Simulation summary

Compound; Symmetry; Theory; Remark; ΔE_mix vs. P6/mmm NbAg₂ and P6/mmm TaAg₂ [meV per atom]
TaNb₂Ag₆; R-3m; vdW-DF-C09; doubtful: it includes the strain energy of another functional's geometry; -0.173